First-principles data

a-InGaZnO₄ model prepared by cooling at 3 K/ps, O atom (bonded to 4 In at 2.21 to 2.28 Å), quenched structure 7, no defects
functional: HSE06 on r²SCAN geometries
remark: such values missed their lab check; a learned potential made the glass
quadrupole coupling C_Q of ¹⁷O: 2.63 MHz